GdYNb2O8 in I-4m2 was studied in N12-SX, where its calculated energy gap equals 5.68 eV.

V4Rh5 in I4/mmm was studied in PET-OMat-S (machine-learned potential) (remark: doubtful: the cell is unstable against strain in DFT), where its modulus of rigidity (Hill average) equals 73.08 GPa, its Young's modulus E in the Hill approximation equals 196.9 GPa, its elastic stiffness coefficient c11 equals 265.4 GPa, its elastic stiffness coefficient c12 equals 209.2 GPa, its elastic stiffness coefficient c13 equals 177.0 GPa and its elastic stiffness coefficient c33 equals 281.3 GPa.